Simulation summary

Within hybrid DFT (HSE06), interstitial copper (Cu_{i}) diffusion in α-Al2O3 in R-3c (path: the lowest for long-range travel, charge +2) (remark: not checked against measurements) is found to have a migration energy of 2.11 eV and a pressure derivative of the migration barrier, dE_m/dP of 4.8 Å³.